compound  space group  theory  heat of formation [eV atom⁻¹]
Na3NiO4  P2/c, monoclinic  r2SCAN+U  -1.22